First-principles data

CuGaW2O8 (C2/c), +2% biaxial strain in the (100) plane; DFT (r2SCAN) (remark: doubtful); hole eff. mass (directional harmonic avg.) 2.732 m_0